{"formula": "reaction NbO(NH2)(g) + e⁻ → NbO⁺(g) + NH2(g) + 2e⁻", "xc": "CCSD(T)//ωB97X-D3(BJ)", "remark": "not checked against measurements; some of this molecule's thresholds have a large triples correction", "reaction threshold energy from thermochemistry at 0 K [eV]": 10.81}